First-principles data

r2SCAN gives Nb5Ag [Cmmm] an absorption of a small sphere in water (400 to 700 nm) of 12 μm²/μm³ and an absorption of a small sphere in water (700 to 1350 nm) of 3.1 μm²/μm³.

r2SCAN gives orthorhombic LaZn3Ge [Cmcm] an absorption of a small sphere in water (400 to 700 nm) of 13 μm²/μm³ and an absorption of a small sphere in water (700 to 1350 nm) of 5.7 μm²/μm³.